DFT results

(CH3)2NNH2 adsorbed on Ru(0001) precovered with 1.9 (MeCp) per nm², 1.59 nm² cell; r²SCAN+rVV10//rev-vdW-DF2 (remark: the same calculation in rev-vdW-DF2 missed its lab check on clean surfaces; the clean surface's cell may differ in width); change in adsorption energy from the clean surface (positive if weaker): 0.57 eV
BH₃ adsorbed on a (211) rhodium surface already carrying 1.7 acetylacetonate groups per square nanometer, 1.78 nm² cell, acac: acetylacetonate; optB88-vdW//rev-vdW-DF2 (remark: the same calculation in rev-vdW-DF2 missed its lab check on clean surfaces; the clean surface's cell may differ in width); change in adsorption energy from the clean surface (positive if weaker): 0.01 eV
SiHI₃ on PF₃-precovered (2.9 nm⁻²) Ni-terminated δ-Ni₂Si(100), b<a<c, supercell area of 1.05 nm²; RPBE//rev-vdW-DF2 (remark: the same calculation in rev-vdW-DF2 missed its lab check on clean surfaces; the layer rearranges into a higher form than its reference, and a lower one may exist; an adsorbate has partly split; an adsorbed state may be short-lived; it may split as it lands); change in adsorption energy from the clean surface (positive if weaker): 0.86 eV
SiHCl2 adsorbed on Si-terminated tetragonal MoSi2(112) precovered with 2.4 (CH3)3CN per nm², 1.65 nm² cell; rev-vdW-DF2 (remark: this method missed its lab check on clean surfaces; the layer rearranges into a higher form than its reference, and a lower one may exist; an adsorbed state may be short-lived; the clean surface's cell may differ in width); change in adsorption energy from the clean surface (positive if weaker): 0.51 eV
H adatom on Mo(110) at an initial EtCp coverage of 2.3 nm⁻², supercell area of 1.75 nm²; r²SCAN+rVV10//rev-vdW-DF2 (remark: the same calculation in rev-vdW-DF2 missed its lab check on clean surfaces; the clean surface's cell may differ in width); change in adsorption energy from the clean surface (positive if weaker): -0.06 eV
Al(CH3)2Cl adsorbed on Al-terminated RuAl(100) precovered with 1.9 dmbd per nm², 1.61 nm² cell, dmbd: 2,3-dimethylbutadiene; RPBE//rev-vdW-DF2 (remark: the same calculation in rev-vdW-DF2 missed its lab check on clean surfaces; the clean surface's cell may differ in width); change in adsorption energy from the clean surface (positive if weaker): 0.85 eV
CO₂ on CO-precovered Ir(211) (9.1 CO/nm²), supercell area of 1.09 nm²; RPBE//rev-vdW-DF2 (remark: the same calculation in rev-vdW-DF2 missed its lab check on clean surfaces; it binds differently on the clean surface); change in adsorption energy from the clean surface (positive if weaker): 0.35 eV
Ti(N(CH3)2)2Cl2 adsorbed on Al-terminated Al3Ti(110) precovered with 8.6 Cl per nm², 1.4 nm² cell; RPBE//rev-vdW-DF2 (remark: the same calculation in rev-vdW-DF2 missed its lab check on clean surfaces; the surface itself rearranges; may include a further rebuilding of the surface; the layer is metastable; it binds differently on the clean surface); change in adsorption energy from the clean surface (positive if weaker): 0.48 eV
AlI₃ adsorbed on Al-terminated θ-CuAl₂(001) precovered with 2.2 hfac per nm², 1.83 nm² cell, hfac: hexafluoroacetylacetonate; rev-vdW-DF2 (remark: this method missed its lab check on clean surfaces; the surface itself rearranges; the layer rearranges into a higher form than its reference, and a lower one may exist; an adsorbed state may be short-lived; the layer has a lower arrangement that the search missed; the search may have missed a lower arrangement of the layer; the clean surface's cell may differ in width; it binds differently on the clean surface); change in adsorption energy from the clean surface (positive if weaker): 1.31 eV
oxygen adatom on Si-terminated NbSi₂(101̄2) bearing 13.7 preadsorbed Si atoms per square nanometre, supercell area of 1.53 nm²; RPBE//rev-vdW-DF2 (remark: the same calculation in rev-vdW-DF2 missed its lab check on clean surfaces; the surface itself rearranges; the layer has a lower arrangement that the search missed); change in adsorption energy from the clean surface (positive if weaker): 0.04 eV
AlH(CH3)2 adsorbed on Al-terminated Al3Ta(110) precovered with 7.2 Br per nm², 1.4 nm² cell; RPBE//rev-vdW-DF2 (remark: the same calculation in rev-vdW-DF2 missed its lab check on clean surfaces; the surface itself rearranges; the layer rearranges into a lower form than its reference; may include a further rebuilding of the surface; it binds differently on the clean surface); change in adsorption energy from the clean surface (positive if weaker): 0.66 eV
Ni(dmap)2 adsorbed on Al/Ni-terminated NiAl(110) precovered with 1.8 dmap per nm², 1.64 nm² cell, dmap: 1-dimethylamino-2-propoxide; rev-vdW-DF2 (remark: this method missed its lab check on clean surfaces; the search may have missed a lower arrangement of the layer; the clean surface was searched harder than the layer; it binds differently on the clean surface); change in adsorption energy from the clean surface (positive if weaker): 1.28 eV
Al(N(CH3)2)3 adsorbed on Al/Sc-terminated Al3Sc(111) precovered with 7.9 Br per nm², 2.03 nm² cell; r²SCAN+rVV10//rev-vdW-DF2 (remark: the same calculation in rev-vdW-DF2 missed its lab check on clean surfaces; it binds differently on the clean surface); change in adsorption energy from the clean surface (positive if weaker): 1.36 eV
Ni(CH2CHCH2)Cp adsorbed on Ni/Si-terminated NiSi(111) precovered with 1.7 CH2CHCH2 per nm², supercell area of 1.16 nm²; rev-vdW-DF2 (remark: this method missed its lab check on clean surfaces; it binds differently on the clean surface); change in adsorption energy from the clean surface (positive if weaker): 0.06 eV
SiHCl₂ adsorption on CoSi(100) terminated by both Co and Si, bearing 1.9 preadsorbed ethylcyclopentadienyl ligands per nm², supercell area of 1.56 nm²; optB88-vdW//rev-vdW-DF2 (remark: the same calculation in rev-vdW-DF2 missed its lab check on clean surfaces; the clean surface's cell may differ in width); change in adsorption energy from the clean surface (positive if weaker): 0.06 eV
SiH₃SiH₂SiH₂/CoSi₂(111) (Si termination, CO precoverage 3.6 nm⁻²), supercell area of 1.12 nm²; rev-vdW-DF2 (remark: this method missed its lab check on clean surfaces; a pose with a barely broken bond is lower; an adsorbed state may be short-lived); change in adsorption energy from the clean surface (positive if weaker): 0.26 eV